Crystal	Space group	System	Theory	Result
monoclinic Li8Ta7MoO24 (lithium tantalum molybdenum oxide)	Cm, #8	-	r2SCAN	shear modulus of elasticity 71 GPa; E-modulus 164 GPa
orthorhombic HfTa2B4 (hafnium tantalum boride)	Immm, #71	(100) face	r2SCAN	surface energy σ 3.49 J/m2
tetragonal Fe2BeSi (iron beryllium silicide)	I4/mmm, #139	-	r2SCAN	mass per unit volume 6.24 g/cc; E_hull (compound itself excluded from the hull) 72 meV atom⁻¹; cohesive energy (E_coh) 4.62 eV atom⁻¹; D(EF) 0.55 per eV per atom
Rb2AlF5	Pnma	-	r2SCAN	shear modulus of elasticity 24 GPa; E-modulus 61 GPa